Calculated properties

Calculations on Fe_Hf in zircon-type HfSiO4 (charge -2, spin 2, about D2d symmetry, nucleus: Si with 4 O at 1.60 to 1.64 Å, 3.6 Å from the atom with the most spin, mean of 4 alike) with HSE yield a net spin on the atom (in its Voronoi cell) of 0.003 electrons, a net s spin on the atom (in its PAW sphere) of 0.001 electrons, a net p spin on the atom (in its PAW sphere) of 0.001 electrons and a net d spin on the atom (in its PAW sphere) of 0.001 electrons.
With GGA-PBEsol, we obtain for adsorbed atomic I on the (0001) surface of Ru (P63/mmc) (unreconstructed, with the A step (close-packed, with a square microfacet), on the vicinal (01-19) surface with terraces 10.5 Å wide on average, between A and B steps in turn, one I per 8.1 Å of step, with I at the step, bonded to 2 Ru of the step's edge) a height above the unrelaxed step edge of 1.86 Å, an offset from the unrelaxed step edge towards the lower terrace of 1.06 Å and a shortest I-Ru distance of 2.63 Å.
With HSE06 ΔSCF on r²SCAN+rVV10 geometries, we obtain for a surface Ge atom (bonded to H and 2 Ge, and to F of the adsorbate; 1.6 Å below the adsorbate-free surface's top heavy atom) beside reacted F2 (split into 2 × F (on Ge)) on Ge(100)-(2×1):H,OH with one of each on every dimer and all OH along the same edge of the row (coverage 0.78 per nm²) (remark: a 3p hole stands in for the 3d one; other products may be lower) a core-level Ge 3d5/2 binding energy (from the vacuum level of the adsorbate-free surface, calibrated to one measured line) of 34.94 eV and a core-level Ge 3d5/2 binding-energy shift (relative to the substrate's own line) of 0.98 eV.
With BEEF-vdW on rev-vdW-DF2 geometries, we obtain for an ordered monolayer of the amine C4H11N (R-NH2 → RNH2*, R = butyl) on bare wurtzite ZnO(10-10) (4.47 molecules per nm², 3 per cell) (remark: this kind of calculation missed its lab check; such changes were mostly too negative) a change in work function on coating (the step in the vacuum level, with no band bending) of -2.57 eV.
With HSE, we obtain for Al on Ga's site next to Mg on Ga's site in β-Ga2O3 (C2/m) (charge 0, spin 1/2, on the Ga site with 6 O at a mean 2.00 Å and the Ga site with 6 O at a mean 2.00 Å, about C1 symmetry, nucleus: O with 1 Ga at 1.93 Å, 1 Al at 2.00 Å and 1 Mg at 2.17 Å, with the most spin) an isotropic ¹⁷O hyperfine coupling a of -52.6 MHz, an axial ¹⁷O hyperfine coupling b (A∥ = a + 2b) of -127 MHz, a quadrupole coupling eQVzz/h of ¹⁷O of -13.9 MHz, a field-gradient asymmetry η of 0.43, a net spin on the atom (in its Voronoi cell) of 0.857 electrons and a net s spin on the atom (in its PAW sphere) of 0.013 electrons.
With GGA-PBEsol, we obtain for non-polar orthorhombic (Pbcn) Hf0.75Zr0.25O2 with Ge on 3.12% of the cation sites (stress-free, one quasi-random Hf23Zr8GeO64 cell) (remark: not checked against measurements) an energy relative to the polar Pca21 phase of 56.7 meV per formula unit.
Calculations on rupture of the silicon–carbon bond of the low-k organosilicate model compound Si(OH)2F-CH3 by H3PO4 in an aqueous medium (3 further explicit waters, etchant at 1 mol/L, associative path) with ωB97M-V/SMD//B3LYP-D4 (remark: this method missed its lab check) yield a gas-phase electronic part of the Gibbs energy barrier at 25 °C of 15.7 kJ/mol, a continuum solvation part of the Gibbs energy barrier at 25 °C of 86.9 kJ/mol, a zero-point part of the Gibbs energy barrier at 25 °C of 5.8 kJ/mol, a thermal enthalpy part of the Gibbs energy barrier at 25 °C of -6.9 kJ/mol and an entropic (-TΔS) part of the Gibbs energy barrier at 25 °C of 68.7 kJ/mol.
With r²SCAN, we obtain for a free-standing (010) nanofilm (thickness 1.17 nm) of NiSi (Pnma, #62) (7 atomic layers, with 3.5 Cl atoms/nm² adsorbed in an ordered layer on the top face, 300 K, current along [001]) (remark: not checked against measurements) a ballistic conductance per width (Fermi level shifted by -0.2 eV) of 5.65 G₀/nm, a ballistic conductance per width (Fermi level shifted by -0.1 eV) of 5.91 G₀/nm, a ballistic conductance per width (Fermi level shifted by +0.1 eV) of 6.32 G₀/nm and a ballistic conductance per width (Fermi level shifted by +0.2 eV) of 5.36 G₀/nm.
Calculations on the Al(N(CH3)2)F adsorbate on the RuAl(110) slab with a terminating layer of Al and Ru with rev-vdW-DF2 yield a net Bader charge on the adsorbate of 0.57 e, a work function change on adsorption (one adsorbate per 1.01 nm²) of -0.01 eV and a highest harmonic wavenumber of the adsorbate of 2985 cm-1.
With ωB97X-D3(BJ), we obtain for gaseous MnCp(CO)(NCMe)⁺ (sextet, cation of: (acetonitrile)(carbonyl)(cyclopentadienyl)manganese) (remark: a ground state's spin is unsure) a Hirshfeld charge on the Mn atom of 0.45 e, a Hirshfeld charge on the cyclopentadienyl ligand of 0.02 e, a Hirshfeld charge on the carbonyl ligand of 0.20 e, a Hirshfeld charge on the acetonitrile ligand of 0.33 e, a Hirshfeld spin population on the Mn atom of 4.53 and a Hirshfeld spin population on the cyclopentadienyl ligand of 0.30.
With ωB97X-D3(BJ), we obtain for the transition state of the gas-phase ligand exchange Mo((CH3)3CN)2(N(CH3)2)2 + BH3 → MoH((CH3)3CN)2(N(CH3)2) + BH2N(CH3)2 (singlet path, step 2 of 2) a Mo-N distance (bond that the reaction breaks) of 2.99 Å, a Mo-N Mayer bond order (bond that the reaction breaks) of 0.05, a B-H distance (bond that the reaction breaks) of 1.92 Å, a B-H Mayer bond order (bond that the reaction breaks) of 0.15, a Mo-H distance (bond that the reaction forms) of 1.73 Å and a Mo-H Mayer bond order (bond that the reaction forms) of 0.81.
Calculations on a Si atom (bonded to 3 O at 1.61 to 1.67 Å and 1 Si at 2.41 Å; 1.5 Å from the defect's centre; 4.2 Å into the amorphous SiO2 from the electrode's outer plane) at an O vacancy (4.1 Å into the amorphous SiO2 from the electrode's outer plane) in a stack of amorphous HfO2 and amorphous SiO2 between TiN(001) electrodes with 1.7 more O per nm² with PBEsol ΔSCF on r²SCAN geometries (remark: atoms' shifts narrowly missed their lab check; one small model of the interface; the stack has a lower, rebuilt form; the shift's zero is unsure by a few tenths of an eV; the frozen core made Si's shifts 12% too large in test molecules) yield a core-level Si 2p binding-energy shift (relative to the mean line 3 to 5.5 Å from the metal in the amorphous SiO2 without the defect) of -0.16 eV, an initial-state part of the Si 2p shift (relative to the mean line 3 to 5.5 Å from the metal in the amorphous SiO2 without the defect) of 0.11 eV and a final-state (screening) part of the Si 2p shift (relative to the mean line 3 to 5.5 Å from the metal in the amorphous SiO2 without the defect) of -0.27 eV.
Calculations on Sc(Me-amd)Cp2 adsorbed on Sc/Si-terminated ScSi(010) (axes c < a < b) (Me-amd: N,N'-dimethylacetamidinate) with optB88-vdW//rev-vdW-DF2 (remark: the same calculation in rev-vdW-DF2 missed its lab check on binding energies; an adsorbate's ring lies on the surface, and has nearly left its metal; some starts fell apart, so it may be short-lived) yield a harmonic free energy of adsorption at 10 Pa (200 °C) of -1.07 eV, a harmonic free energy of adsorption at 10 Pa (300 °C) of -0.71 eV and a harmonic free energy of adsorption at 10 Pa (400 °C) of -0.35 eV.
With r²SCAN+rVV10, we obtain for the band of the rock of CH3 bonded to N (the 2nd highest in wavenumber of 3 such; 2 modes per cell) at the reacting site after the step SiMe3(NMe2) → SiMe3* + NMe2* on Ag(111) with no preadsorbed species (1.2 nm² cell) (remark: such values missed their lab check in r2SCAN+rVV10; the product may have lower forms) a harmonic wavenumber of the band's lowest mode of 1086 cm-1 and a harmonic wavenumber of the band's highest mode of 1117 cm-1.
With HSE, we obtain for La3Rh4Ge4 (Immm, #71) (r2SCAN structure, axes a < b < c) a ballistic conductance per area (across the (111) plane) of 0.351 ×10¹⁵ S/m².
With PBEsol on HSE06 geometries, we obtain for Zn_Ga–F_i in hexagonal GaN (charge -1, spin 1/2, about Cs symmetry, nucleus: Ga with 4 N at 1.94 to 1.96 Å, 1.94 Å from the atom with the most spin, mean of 2 alike) a quadrupole coupling eQVzz/h of ⁶⁹Ga of 17.3 MHz and a net spin on the atom (in its Voronoi cell) of -0.005 electrons.
Calculations on an In atom (bonded to 5 O; 2.89 Å from the defect) at an O vacancy (charge 0; the missing O was bonded to 2 In and 1 Ga; nearest metals Ga at 1.6 Å, In at 1.7 Å, In at 2.7 Å, In at 2.9 Å and Ga at 3.4 Å) in amorphous indium-gallium oxide (1:2 In:Ga) with LAK on r²SCAN geometries (remark: such values missed their lab check, which had only other elements; a learned potential made the glass) yield a quadrupole coupling C_Q of ¹¹⁵In of 191 MHz.
With rev-vdW-DF2, we obtain for Al(acac)I2 adsorbed on the Al termination of NiAl(100) (acac: acetylacetonate) (remark: this method missed its lab check) an adsorption energy (negative if bound) of -3.75 eV and a formation energy (against Al(s), CH4(g), H2O(g), HI(g) and H2(g)) of -2.33 eV.
With rev-vdW-DF2, we obtain for CH3C(CH)CH3 adsorbed on Si-terminated Mo5Si3(110) (remark: this method missed its lab check) a formation energy (against CH4(g) and H2(g)) of 2.64 eV.
With a mean-field microkinetic model on RPBE//rev-vdW-DF2 (worse than guessing on published processes), we obtain for thermal ALD of ZrAl3 on Al-terminated D023-ZrAl3(110) from Zr(N(CH3)2)3Cp, then Al(CH3)2Cl, then H2 (doses: 10 Pa for 2 s then 100 Pa for 10 s then 100 Pa for 10 s, with 5 s purges) (remark: this model missed its lab check; the model has no sink for the precursor's carbon, so any that stays limits growth; no growth of ZrAl3, with solid ZrC favoured; that may be false, as this functional puts deposition too far uphill) a net Al growth per cycle (200 °C) of -0.16 atoms/nm² and a net Zr growth per cycle (200 °C) of -0.054 atoms/nm².
With HSE06 on r²SCAN geometries, we obtain for an O atom (bonded to 1 In and 3 Zn; 2.93 Å from the defect) at an O vacancy holding one H (charge -1; as H on metal; the missing O was bonded to 1 In and 2 Zn; nearest metals Zn at 1.8 Å, In at 2.4 Å, Zn at 2.4 Å, In at 3.4 Å and Zn at 3.7 Å) in amorphous indium-zinc oxide (1:1 In:Zn) (remark: such values missed their lab check; a learned potential made the glass; it may ionize in a larger cell; metals trap two of the electrons, and in HSE06 such forms are almost never as stable as charge +1) a quadrupole coupling C_Q of ¹⁷O of -1.94 MHz.
With r²SCAN+rVV10, we obtain for the band of the bend of CH bonded to two C, Ir and Pt (mixed with the bend of CH bonded to two C and Pt; twist of CH2 bonded to C and Ir; the 2nd highest in wavenumber of 5 such; one mode per cell) at the reacting site after the step Pt(MeCp)Me3 → C9H15Pt* + H* (Pt(MeCp)Me3 dissociates at a C-H bond of the ring's methyl) on bare Ir(111) (1.0 nm² cell) (remark: not checked against measurements; the product may have lower forms) an infrared intensity (per cell, field normal to the surface) of 0.0 km/mol.
Calculations on Al_Si–V_O in sinoite (Si2N2O) (in its lowest form at each charge) with HSE (remark: not checked against measurements) yield a relaxation volume (charge -1, Fermi level at the valence band top) of 1.3 Å³, a relaxation volume (charge -1, Fermi level at the conduction band bottom) of -8.0 Å³, a slope of the formation energy with tensile biaxial strain in the (001) plane (charge -1, Fermi level at the valence band top) of 47 meV/% and a slope of the formation energy with tensile strain under uniaxial stress along [100] (charge -1, Fermi level at the valence band top) of 65 meV/%.
With rev-vdW-DF2, we obtain for the band of the O-H stretch of OH bonded to two Hf (the higher in wavenumber of 2 such; one mode per cell) at the reacting site before the step O-H* + O-HfCl3* → (O)2HfCl2* + HCl (earlier: HfCl4 binds at O-H and loses Cl as HCl) on a-HfO2 surface at a coverage of 6.7 OH/nm² (1.2 nm² cell) (remark: not checked against measurements; one small patch, and a learned potential made the glass) an infrared intensity (per cell, field normal to the surface) of 19 km/mol.